Within HSE, Mg4Zn3NiO8 (space group P3m1) is found to have a magnetic moment of 0.1 μB per atom. europium hydride bromide (space group P4/nmm) was studied in HISS, where its magnetic moment equals 2.3 μB per atom. Within optB88-vdW, a (112̄0)-oriented surface of Cu₂AgCo₃ (space group P3m1) (5.1 Å slab) is found to have a magnetic moment of 0.8 μB per atom. A (101) surface slab of Fe₈N (~8 Å thick) was studied in r²SCAN, where its magnetic moment equals 2.4 μB per atom. Within HSE, TiInTlKCl₆ (space group R3) is found to have a magnetic moment of 0.1 μB per atom. Within HSE, MnAsSe₄ (space group C2/m) is found to have a magnetic moment of 0.4 μB per atom. A (100) surface slab of scandium nickel borocarbide (slab thickness of about 8 Å, indexed in the ordered cell, Ni atoms nearest the surface replaced with Cu) was studied in GGA-PBEsol, where its magnetic moment equals 0.0 μB per atom. Within r²SCAN, the (100) surface of IrCo7Ni2 (space group C2/m) (12.5 Å film) is found to have a magnetic moment of 1.5 μB per atom. Within r²SCAN, a (101) surface slab of PdCo₂Fe₂ (slab thickness of about 11 Å, indexed in the ordered cell, Co atoms nearest the surface replaced with Ir) is found to have a magnetic moment of 1.9 μB per atom. Co₁₂TiTa₃ (space group Immm) was studied in r²SCAN (remark: doubtful), where its magnetic moment equals 0.8 μB per atom. Within GGA-PBEsol, the (0001) surface of V3Ru2Fe2 (space group R-3m) (11.8 Å film) (remark: doubtful) is found to have a magnetic moment of 0.3 μB per atom. Within GGA-PBEsol, a (0001)-oriented surface of Al₂Fe₅ (space group R3̄m) (11.6 Å slab) is found to have a magnetic moment of 1.6 μB per atom. Within HISS, a (001)-oriented surface of LuGdO₃ (space group Pnma) (11.2 Å slab) is found to have a magnetic moment of 1.4 μB per atom. MnPdCaGe₂ (space group I4̄m2) was studied in r2SCAN+rVV10, where its magnetic moment equals 0.7 μB per atom. Within LDA+U, VO2 (space group C2/m) is found to have a magnetic moment of 0.3 μB per atom. A (100)-oriented surface of Pt₅Mn (space group Cmmm) (7.7 Å slab) was studied in GGA-PBEsol, where its magnetic moment equals 0.7 μB per atom.